First-principles data

ferroelectric orthorhombic HfO2(210)/Ti(0001) interface; r²SCAN+rVV10 (remark: this method missed its lab check); static permittivity of the film along the normal 19.9
Th(111) deposited on La2O2S(0001); r²SCAN+rVV10 with HSE06 band edges (remark: this method failed a lab check: a barrier's change between two metals on one substrate); electron barrier 0.52 eV; hole barrier 3.56 eV
ScAl3(110)/Ga2AsP(100) [zincblende (110)] interface; r²SCAN+rVV10; shortest distance across 2.53 Å; interface dipole -1.48 eV
K/Ga2AsP(110) Schottky junction; r²SCAN with HSE06 band edges (remark: this method failed a lab check: a barrier's change between two contacts on one III–V crystal; this method failed a lab check: a barrier's change between two nitrides or other such compounds on Si or Ge); electron barrier 1.09 eV; hole barrier 0.72 eV
Sn(100) on ζ-Fe2N-type Mo2C(101); r²SCAN+rVV10; spacing 1.87 Å
LaIr2/InGaP2(001) Schottky junction; r²SCAN with HSE06 band edges (remark: this method failed its lab check); electron barrier 0.75 eV; hole barrier 0.99 eV
ZrTe2/1L GaTe junction; r²SCAN+rVV10 with HSE06 band edges (remark: this method failed a lab check: a barrier's change between two contacts, against spectra); electron barrier 1.362 eV; hole barrier 0.761 eV
Y2C/4H-SiC(000-1) Schottky junction; r²SCAN with HSE06 band edges (remark: this method failed its lab check); electron barrier 2.48 eV; hole barrier 0.66 eV
crystalline Zr3MoC4 deposited on a-HfO2, interfacial oxygen 4.5 nm⁻²; r²SCAN (remark: a learned potential made the glass; this method failed its lab check); effective work function 3.579 eV
CuPd(110) on TiO2(001) (brookite structure); r²SCAN+rVV10 with HSE06 band edges; electron barrier 0.86 eV
R-3c Ga2O3(01-12) on Cmc21 Si2N2O(110); r²SCAN+rVV10; work of separation 3.17 J/m²; shortest distance across 1.67 Å; interface dipole -0.77 eV
Ti2InN(0001)/SiSe2(010) interface; r²SCAN+rVV10; shortest distance across 2.44 Å; interface dipole -0.09 eV
TbTe(100) deposited on Y3Al5O12(100); r²SCAN+rVV10 with HSE06 band edges (remark: this method failed a lab check: a barrier's change between two metals on one substrate; 4f levels left out); electron barrier 1.39 eV; hole barrier 4.86 eV
V3Sb(100)/TaNi2(001) interface; r²SCAN+rVV10; work of separation 4.13 J/m²; shortest distance across 2.23 Å; contact potential -1.70 eV
MoP(10-11)/KNO3(11-20) interface; r²SCAN+rVV10 (remark: this method failed a lab check: work of separation); work of separation 0.70 J/m²
In0.9375Al0.0625As0.5625P0.4375/In0.9375Al0.0625As0.9375P0.0625 on GaSb(001); HSE06 + spin-orbit coupling; electron barrier from the first layer into the second -0.166 eV; hole barrier from the first layer into the second -0.074 eV; calculated first layer's gap 0.643 eV; calculated second layer's gap 0.403 eV